Simulation summary

Task: estimate the DFT-r2SCAN result for Al1 In2 Ni6 Sn3 (Pmm2, No. 25).
Answer: σ_abs/V for a small spherical nanoparticle in water at λ = 400–700 nm 22 μm²/μm³ and σ_abs/V for a small spherical nanoparticle in water at λ = 700–1350 nm 4.1 μm²/μm³

Task: estimate the DFT-r2SCAN result for Er1 Fe6 Ge6 (P6/mmm, No. 191).
Answer: σ_abs/V for a small spherical nanoparticle in water at λ = 400–700 nm 12 μm²/μm³ and σ_abs/V for a small spherical nanoparticle in water at λ = 700–1350 nm 4.5 μm²/μm³

Task: estimate the DFT-r2SCAN result for Co1 Mn1 Ru1 Zn1 (F-43m, No. 216).
Answer: σ_abs/V for a small spherical nanoparticle in water at λ = 400–700 nm 10 μm²/μm³ and σ_abs/V for a small spherical nanoparticle in water at λ = 700–1350 nm 3.6 μm²/μm³

Q: What does DFT-r2SCAN give for Ge4 Ir5 La2 (Fmmm, No. 69)?
A: The σ_abs/V for a small spherical nanoparticle in water at λ = 400–700 nm is 18 μm²/μm³ and the σ_abs/V for a small spherical nanoparticle in water at λ = 700–1350 nm is 4.3 μm²/μm³.